DFT results

## triclinic Ca7 Mn6 O23 Sr1 Ti2 in P1
r2SCAN+U results
magnetization M: 0.5 μ_B/atom

## MnIn2SnCl6 in R-3
r2SCAN+U+rVV10 results
ΔE to next VB (same spin): 0.20 eV